DFT results

We ran r²SCAN on orthorhombic Al2NbTi (space group #38) and found that its cell volume per atom is 16.6 Å3/atom.
We ran r2SCAN+rVV10 on a trigonal ScCuS2(01-13) slab (space group #156) and found that its surface energy σ is 0.77 J/m^2.
We ran r²SCAN on an orthorhombic NiZr3(100) slab (space group #62) (no spin) and found that its vacuum work function is 3.52 eV.
We ran r²SCAN on monoclinic SnRu2Dy2 (space group #15) (remark: 4f moments left out) and found that its net magnetization is 0.00 μB/atom.
When a cubic AlAcO3(210) slab (space group #221) is calculated with r²SCAN, the surface energy σ is 1.62 J/m^2.
We ran r²SCAN on BaRh4Ir4Ga6Bi2 (space group P4/mmm) and found that its net magnetization is 0.00 μB/atom.
When rhombohedral PtPdCo (space group #160) is calculated with r²SCAN, the cell volume per atom is 14.0 Å3/atom.
We ran r²SCAN on tetragonal InNi2Si2 (space group #139) and found that its net magnetization is 0.00 μB/atom.